formula; space group; system; functional; remark; CBM effective mass [m₀]; experimental value
15R-ZnS; R3m, no. 160; +6.75% shear strain between [11-20] and [1-100]; DFT (PBE); -; 0.17; unstrained ZnS (phase not stated): electron mass = 0.28 m_e (300 K)
Hf3Si3N8; R3; -; revPBE; -; 1.01; -
SnHf2Pb3O9; Pm, no. 6; -; DFT (PBEsol); doubtful: it relaxed to a cell whose proportions differ from the given one's by over 8%; 0.35; -
ordered BaZr0.5Ti0.5O3; P4/mmm, no. 123; at 2 GPa; DFT (r2SCAN); doubtful; 0.72; -
AlYO3; R32, no. 155; +1.2% uniaxial strain along [1-100]; DFT (r2SCAN); -; 0.55; -
AlY2BN4; Pm, no. 6; -; DFT (PBE); -; 0.54; -
Ru4GeSi3; R3; -; SCAN; doubtful: the gap is so narrow that the bands may be inverted; 1.15; -
GeSe; -; 2D form, on the lattice of GeS; DFT (LDA); doubtful: the gap is so narrow that the bands may be inverted; 0.08; -
wurtzite AlN; P63mc, no. 186; -; revPBE+D3(BJ); -; 0.38; -
TiCuLi2NaSe4; P-42m, no. 111; -3% biaxial strain in the (001) plane; DFT (PBE); doubtful; 1.27; -
ordered Mg0.8Zn0.2O; R-3m, no. 166; +1.5% biaxial strain in the (10-10) plane; DFT (PBE); -; 0.34; -
GaLiO2; P41212, no. 92; -; DFT (PBEsol); -; 0.40; -
NbInO4; Cmmm, no. 65; -; DFT (r2SCAN); -; 0.72; -
Rb2Se3; Cmc21, no. 36; -2.25% uniaxial strain along [010], other dimensions held; vdW-DF-C09; -; 0.52; -
Sc2Ge2Te5; P-3m1, no. 164; -0.5% biaxial strain in the (11-20) plane; DFT (LDA); doubtful; 0.42; -
ordered Sn0.2Si0.1Ge0.7C; C2, no. 5; -; DFT (r2SCAN); -; 0.34; -